Simulation summary

Crystal; Symmetry; Case; Theory; Specific surface energy [J m⁻²]
Al₇Cr(111); Fm-3m; -; r2SCAN; 1.00
BeSnP2; I-42d; (101) surface; r2SCAN+rVV10; 1.13
Au₂ZnF₈(11-1); P2₁/c; -; r2SCAN+rVV10; 0.46
AuNb₆Ta(211); Pm-3; -; r2SCAN; 2.44
Te₂SeO₇(120); Pmn2₁; -; r2SCAN+D4; 0.41
AlHg₂CuTe₄(010); Pmn2₁; -; r2SCAN+rVV10; 0.27
Te₂O₅(001); P2₁; -; r2SCAN+rVV10; 0.71
Zn₃Rb₂S₄(123); Ibam; -; r2SCAN; 0.35
GaZr₃O(131); Cmcm; -; LDA; 1.98
Ba₂BN₂Br(10-11); R-3m; -; r2SCAN+rVV10; 0.61
MgCu₂GeTe₄(101); I-42m; -; r2SCAN; 0.42
Li2PdBr4; Cmce; (110) surface; r2SCAN+rVV10; 0.33
Cd₄CsAs₃(001); P4/mmm; -; r2SCAN+rVV10; 0.34
Hf3NiSi3; C2/m; (001) surface, no spin; r2SCAN; 1.86
Ti₅LiTe₁₀(01-1); P-1; -; r2SCAN+rVV10; 0.24
ordered In₀.₅Al₀.₅N(010); Pmc2₁; -; r2SCAN; 1.71
AlSbI₆(010); C2/m; -; r2SCAN+rVV10; 0.13
BeZn₇Ca₈O₁₆(100); Cm; -; r2SCAN; 1.11
Co₂TiB₄(110); Immm; spin-paired calculation; r2SCAN; 2.80
Be2GeSiN4; I-4; (100) surface; r2SCAN; 3.80
Al₄Fe₃Re₂(310); C2/m; -; r2SCAN; 2.06
MgBi₂Ba₃O₉(10-12); P-3m1; -; r2SCAN+rVV10; 1.28
In₂Mg₃Ge₃(102); Pnma; -; r2SCAN; 0.57
Sc5Si4; Pnma; (100) surface; r2SCAN; 1.32
Cu4Au5; I4/mmm; (110) surface; r2SCAN; 1.10
Ba2ZnN2; I4/mmm; (211) surface; r2SCAN; 0.49
HfMgO₃(11-20); R3c; -; r2SCAN; 1.81
WTaB₂(015); Amm2; -; r2SCAN; 3.23
La3BiO6; R-3; (21-34) surface; r2SCAN; 0.74
orthorhombic perovskite VCaO₃(120); -; -; PBEsol; 1.13
Sn₁₆In₃₁CuSe₁₆(10-1); P2; -; r2SCAN+rVV10; 0.54
Cd₇Hg₁₆Mg₈PbS₃₂(001); I-42m; -; r2SCAN; 0.40